{"formula": "AuCu₃Sn₄", "sg": "C2/m", "case": "(010) surface plane, film thickness 6.4 Å", "xc": "DFT-PBE", "surface energy per unit area [J m-2]": 0.8}